Simulation summary

Al4Te3SSe2 (Cm)
functional: HSE06
remark: doubtful: it includes the strain energy of another functional's geometry
mixing energy relative to Al2S2Se and Al2Te2Se in the I41md structure: 10.71 meV atom⁻¹